Calculated properties

HSE06 on r²SCAN+rVV10 geometries predicts that a freestanding HfO2 membrane with (100) faces and 6 cation layers, derived from the monoclinic P21/c polymorph (adsorbate density 1 HCl/27 Å² on each face) (remark: this method missed its lab check; sensitive to the arrangement of H; the k-mesh can miss a band edge) has an ionisation energy (from the bulk band edge, mean of both faces) of 9.50 eV.
one-shot HSE06 on r²SCAN+rVV10 orbitals and geometries gives a free-standing (100) film of 6 cation layers cut from monoclinic (P21/c) ZrO2 (1×2 cell, bare) (remark: not checked against measurements; the k-mesh can miss a band edge) an ionisation energy (mean of both faces) of 8.26 eV, an electron affinity (mean of both faces) of 3.16 eV and a theoretical band gap (counting any surface states) of 5.10 eV.
one-shot HSE06 on r²SCAN+rVV10 orbitals and geometries predicts that a free-standing (101) film of 5 cation layers cut from tetragonal (P42/nmc) Hf0.5Zr0.5O2 (indexed on a 3.6 × 3.6 × 5.2 Å cell, Hf and Zr in alternate planes, with 5 H2O taken up on each face per 45 Å² cell) (remark: this method missed its lab check; some molecules are loosely bound and turn easily; sensitive to the arrangement of H; the k-mesh can miss a band edge) has an ionisation energy (from the bulk band edge, face with the higher vacuum level) of 6.96 eV and an ionisation energy (from the bulk band edge, face with the lower vacuum level) of 6.07 eV.
one-shot HSE06 on r²SCAN+rVV10 orbitals and geometries predicts that an unsupported 6-cation-layer slab model of the rutile (P42/mnm) GeO2 (101) surface (ε_xx = ε_yy = +2%, clean slab) (remark: not checked against measurements; the k-mesh can miss a band edge) has an ionisation energy (mean of both faces) of 9.66 eV, an electron affinity (mean of both faces) of 5.79 eV and a theoretical band gap (counting any surface states) of 3.88 eV.
HSE06 on r²SCAN+rVV10 geometries gives an isolated ZnO(0001) slab of 3 cation planes built from the P6_3mc wurtzite phase (bare, faces named by its polarization as cut) (remark: not checked against measurements; the film left that phase as it relaxed, and what it became depends on the search; the k-mesh can miss a band edge) an ionisation energy (polarization's positive face) of 6.07 eV, an ionisation energy (polarization's negative face) of 6.08 eV, an electron affinity (polarization's positive face) of 3.01 eV, an electron affinity (polarization's negative face) of 3.01 eV and a theoretical band gap (counting any surface states) of 3.07 eV.
r²SCAN+rVV10 gives a free-standing (010) film of 12 cation layers cut from θ (C2/m) Al2O3 (indexed on a 11.8 × 2.9 × 5.6 Å cell, bare) (remark: the same calculation in HSE06 missed its lab check; the k-mesh can miss a band edge) an ionisation energy (from the bulk band edge, face with the higher vacuum level) of 7.66 eV and an ionisation energy (from the bulk band edge, face with the lower vacuum level) of 7.52 eV.
one-shot HSE06 on r²SCAN+rVV10 orbitals and geometries predicts that a free-standing (100) film of 8 cation layers cut from body-centred tetragonal (P42/mnm) AlN (indices in the a, b, c = 5.3, 5.3, 3.1 Å setting, adsorbate-free) (remark: not checked against measurements; the k-mesh can miss a band edge) has an ionisation energy (mean of both faces) of 6.43 eV, an electron affinity (mean of both faces) of 1.95 eV and a theoretical band gap (counting any surface states) of 4.47 eV.